1. Nb3Te4 (#176), +1.5% biaxial strain in the (0001) plane, other dimensions held: PBE density of states N(E) averaged over approximately E_F ± 0.4 eV 0.437 states/eV per atom, E_strain 3.517 meV per atom, mean in-plane stress σ_∥ (positive = tensile) 1.691 GPa